{"compound": "AlGaAs₂", "space_group": "P3m1", "system": "neutral arsenic on the gallium site (As_Ga) (site 1 of 3), 48 atoms per supercell", "method": "PBE", "largest spin moment on one atom [μB]": 0.001}
{"compound": "NbYO₄", "space_group": "P2/c", "system": "yttrium-site titanium (Ti_Y), substituted fraction x = 1/4", "method": "PBEsol", "remark": "doubtful: differences from other cells or methods may come from unequal k-meshes, smearings or other settings", "largest spin moment on one atom [μB]": 0.527}
{"compound": "AlVLi₂O₄", "system": "film with its surfaces parallel to the (100) planes, thickness ≈ 10 Å, indices referred to the ordered cell", "method": "HSE03", "largest spin moment on one atom [μB]": 1.471}
{"compound": "Zn₂CdSe₃", "space_group": "P3m1", "system": "neutral cadmium vacancy (V_Cd) (site 1 of 2), 48 atoms per supercell", "method": "vdW-DF-cx", "largest spin moment on one atom [μB]": 0.006}
{"compound": "MgGeN₂", "space_group": "P3m1", "system": "neutral germanium on the magnesium site (Ge_Mg), 36 atoms per supercell", "method": "r2SCAN+D3(BJ)", "largest spin moment on one atom [μB]": 0.000}
{"compound": "FeNi", "system": "film with its surfaces parallel to the (110) planes, slab thickness ca. 9 Å, Miller indices {100} in the underlying cubic lattice, Ru substitution at the outermost Fe positions", "method": "PW91", "largest spin moment on one atom [μB]": 2.756}
{"compound": "Cd₂EuAs₂", "space_group": "P3̄m1", "method": "PBE", "largest spin moment on one atom [μB]": 6.599}
{"compound": "CoLiPO₄", "space_group": "I4̄", "system": "(100) surface plane, film 4.8 angstroms in thickness", "method": "PBEsol", "largest spin moment on one atom [μB]": 2.527}